Simulation summary

Task: estimate the r2SCAN+U result for Fe3RhO6 in Ia-3.
Answer: maximum atomic magnetic moment μ_max 3.93 μ_B, volume magnetization μ0M 0.00 T and E(lowest non-FM order) − E(FM) -101 meV per magnetic atom

Task: estimate the DFT-r2SCAN result for Mn2NF in Cmcm.
Answer: maximum atomic magnetic moment μ_max 4.26 μ_B, volume magnetization μ0M 0.39 T, magnitude of the spin polarisation P at the Fermi energy 18 % and E(lowest non-FM order) − E(FM) -137 meV per magnetic atom